r2SCAN on HSE06 geometries run on monoclinic HfO2 [P21/c], Mg on Hf's site next to a vacancy of O, charge -1, spin 1/2, on the O site with 3 Hf at a mean 2.08 Å, about C1 symmetry, nucleus: Hf with 6 O at 2.03 to 2.23 Å, with the most spin (remark: hardly checked against measurements for such a metal; the orbital term is left out, and may be large; the isotropic part lacks core polarization) finished: isotropic component of the ¹⁷⁷Hf hyperfine tensor = 230 MHz, ¹⁷⁷Hf dipolar HFC A_dip (A∥ = A_iso + 2A_dip) = 14.0 MHz